HSE06 gives tetragonal ordered BeSn₀.₅Ge₀.₅As₂ (I4̄, no. 82) a calculated least direct gap of 1.61 eV. r²SCAN gives cubic Laves phase LuIr₂ a magnetic moment of 0.00 μB per atom. r²SCAN predicts that hexagonal TiMoN₂ (P6₃/mmc, no. 194) has a shear modulus of 199 GPa and a Young's modulus of 497 GPa. HSE06 predicts that tetragonal ordered MgSn₀.₅Si₀.₅As₂ (I4̄, no. 82) has a calculated band gap of 1.84 eV.